Task: estimate the HSE06 result for the (In_Si + Se_Si) complex in diamond cubic Si [Fd3̄m, no. 227] (charge 0, spin 1/2, about C3v symmetry, nucleus: Si with 4 Si at 2.35 to 2.36 Å, 5.82 Å from the atom with the most spin, mean of 6 alike) (remark: probably depends on the cell's size; the isotropic part lacks core polarization).
Answer: smallest-magnitude principal value of the ²⁹Si hyperfine tensor -18.9 MHz, ²⁹Si hyperfine parameter A_2 (principal values ordered by magnitude) -19.2 MHz and largest-magnitude principal component of A(²⁹Si) -20.7 MHz